{"compound": "bare (0001) face of ruthenium", "system": "reaction [C2H5O]* + Ru(PhEt)(Et-chd) → [C2H5O]Ru(PhEt)* + Et-chd (Ru(PhEt)(Et-chd) = (1-ethyl-1,4-cyclohexadiene)(ethylbenzene)ruthenium) at a full inhibitor layer of ethanol (bound by EtOH → C2H5O* + ½ H2; 5.7 per nm²), supercell area of 1.57 nm²", "method": "rev-vdW-DF2//r²SCAN+rVV10", "remark": "not checked against measurements; from a constrained structure, not a true saddle; the products lie above the transition state", "transition-state level, with the zero of energy at the separated reactants [eV]": 1.83}
{"compound": "non-crystalline Si3N4 with 4.3 surface NH2 and 4.3 surface NH per square nanometer", "system": "reaction [C6H3N3]H* + RuO4 → [C6H3N3]ORuO2(OH)* at a full inhibitor layer of benzotriazole (bound by benzotriazole + NH2* → C6H4N3* + NH3; 3.4 per nm²), less one molecule per cell,, supercell area of 1.16 nm²", "method": "r²SCAN+rVV10", "remark": "not checked against measurements; its edge-sharing tetrahedra may be unusually reactive; one patch of a glass that a learned potential made; the slab has a lower form", "transition-state level, with the zero of energy at the separated reactants [eV]": 0.38, "energy barrier with respect to the adsorbed state [eV]": 1.08, "energy of the adsorbed products relative to the separated reactants [eV]": -1.51}
{"compound": "a-SiO2 with a surface OH coverage of 4.1 per nm²", "system": "reaction O-H* + MoO2Cl2 → O-MoO2Cl* + HCl at a full inhibitor layer of dichlorodimethylsilane (bound by SiMe2Cl2 + H* → SiC2H6Cl* + HCl; 2.8 per nm²), less one molecule per cell,, supercell area of 1.45 nm²", "method": "r²SCAN+rVV10", "remark": "not checked against measurements; one patch of a glass that a learned potential made; the slab has a lower form", "transition-state level, with the zero of energy at the separated reactants [eV]": 0.22, "energy barrier with respect to the adsorbed state [eV]": 0.92, "energy of the adsorbed products relative to the separated reactants [eV]": -0.24, "ΔE, separated reactants → separated products [eV]": -0.01}
{"compound": "bare (111) face of copper", "system": "reaction [CH3S]* + Ru(tmm)(CO)3 → [CH3S]Ru(tmm)(CO)2* + CO (Ru(tmm)(CO)3 = tricarbonyl(trimethylenemethane)ruthenium) at a full inhibitor layer of methanethiol (bound by MeSH → CH3S* + ½ H2; 6.1 per nm²), less one molecule per cell,, supercell area of 1.48 nm²", "method": "optB88-vdW//r²SCAN+rVV10", "remark": "not checked against measurements; an unconfirmed saddle", "transition-state level, with the zero of energy at the separated reactants [eV]": 0.92, "energy barrier with respect to the adsorbed state [eV]": 1.85}
{"compound": "bare (110) face of tungsten", "system": "reaction HfCl4 → HfCl3* + Cl* at a full inhibitor layer of 1,3-dimethylimidazol-2-ylidene (bound by IMe → C5H7N2* + ½ H2; 3.4 per nm²), supercell area of 1.48 nm²", "method": "rev-vdW-DF2//r²SCAN+rVV10", "remark": "not checked against measurements; from a constrained structure, not a true saddle; the inhibitors move aside, over an unknown barrier; the top may be a constrained point on the way into the layer", "transition-state level, with the zero of energy at the separated reactants [eV]": 0.12, "inhibitor-induced shift in transition-state energy (inhibited minus uninhibited surface, each at its best site) [eV]": 2.74}
{"compound": "bare TiN(100) surface", "system": "reaction Mo(PhEt)2 → Mo(PhEt)* + PhEt* (Mo(PhEt)2 = bis(ethylbenzene)molybdenum) at a full inhibitor layer of 3-hexyne (bound by hexyne → C6H9* + ½ H2; 2.8 per nm²), less one molecule per cell,, supercell area of 1.78 nm²", "method": "rev-vdW-DF2//r²SCAN+rVV10", "remark": "not checked against measurements; a structure isn't fully relaxed; from a constrained structure, not a true saddle; the inhibitors move aside, over an unknown barrier", "transition-state level, with the zero of energy at the separated reactants [eV]": 0.97, "inhibitor-induced shift in transition-state energy (inhibited minus uninhibited surface, each at its best site) [eV]": 0.76}
{"compound": "a-Al2O3 with a surface OH coverage of 7.2 per nm²", "system": "reaction MoCl5 → MoCl4* + Cl* at a full inhibitor layer of pivalic acid (bound by tBuCOOH + OH* → C5H9O2* + H2O; 3.6 per nm²), less one molecule per cell,, supercell area of 1.11 nm²", "method": "optB88-vdW//r²SCAN+rVV10", "remark": "not checked against measurements; from a constrained structure, not a true saddle; one patch of a glass that a learned potential made; the constraint may raise the top; the slab has a lower form", "transition-state level, with the zero of energy at the separated reactants [eV]": -0.24, "energy barrier with respect to the adsorbed state [eV]": 0.78, "inhibitor-induced shift in transition-state energy (inhibited minus uninhibited surface, each at its best site) [eV]": 1.35}
{"compound": "amorphous HfO2 with 6.7 OH per nm²", "system": "reaction HfCl4 → HfCl3* + Cl* at a full inhibitor layer of butanethiol (bound by BuSH + OH* → C4H9S* + H2O; 3.3 per nm²), less one molecule per cell,, 1.19 nm² cell", "method": "ωB97M-V//r²SCAN+rVV10", "remark": "not checked against measurements; one patch of a glass that a learned potential made", "transition-state level, with the zero of energy at the separated reactants [eV]": -1.22, "energy barrier with respect to the adsorbed state [eV]": 0.57, "inhibitor-induced shift in transition-state energy (inhibited minus uninhibited surface, each at its best site) [eV]": 1.32, "energy of the adsorbed products relative to the separated reactants [eV]": -1.49}